First-principles data

gaseous Fe(CO)(NO)⁺, triplet, cation of: carbonyl(nitrosyl)iron by ωB97X-D3(BJ) (remark: a ground state's spin is unsure) → Fe–C separation 2.072 Å, Fe–N separation 1.754 Å, θ(C–Fe–N) 157 deg
gaseous Fe(CO)⁺, quartet, cation of: carbonyliron by ωB97X-D3(BJ) → Fe–C separation 1.935 Å
gaseous FeMe2⁺, quartet, cation of: dimethyliron by ωB97X-D3(BJ) → center-to-ligand Fe-C separation 1.922 Å, θ(C–Fe–C) 88 deg